Within r2SCAN, Sr3O2(SO4) [No. 2] is found to have a formation energy of -2.58 eV/atom.

Within r2SCAN, RaTl2GePo4 [No. 114] is found to have a formation energy of -0.55 eV/atom.